Task: estimate the LDA result for IrPdCuGa (space group #216) (at p = 10 GPa).
Answer: average volume per atom 12 Å³/atom

Task: estimate the SevenNet-0 (machine-learned potential) result for Ga2NP (space group #160) ((0001) biaxial strain, ε = +1.5%).
Answer: average volume per atom 17 Å³/atom

Task: estimate the r²SCAN result for L12 FePd3 (at p = 5 GPa).
Answer: average volume per atom 14 Å³/atom

Q: What does r²SCAN+D3(BJ) give for Li2Zn3Al (space group R-3m)?
A: The average volume per atom is 15 Å³/atom.